Simulation summary

aqueous [In(CN)(H2O)6]²⁺, pentagonal bipyramidal, singlet, ligand bound by 1 C; ligand, in any protonation state: cyanide by B3LYP-D4/C-PCM with no outer waters -> bond length from In to the ligand's C 2.174 Å, shortest bond length from In to water 2.200 Å, longest bond length from In to water 2.364 Å